Calculated properties

Task: estimate the HSE06 hybrid DFT result for a missing O atom near the interface of Al-doped HfO2/SiO2 on an Si(001) substrate (0.8 Å into the amorphous SiO2 from interface 2, the first interface of SiO2 with HfO2, total charge 0, reaction: Si-Si + a free H atom → Si• + H-Si, or a bridge of H) (remark: one path at one site in one model; may include a change elsewhere in the stack; not checked against measurements).
Answer: EIS relative to neutral site + free H atom 0.12 eV, ETS vs. neutral site + free H atom 0.17 eV and EFS relative to neutral site + free H atom -0.78 eV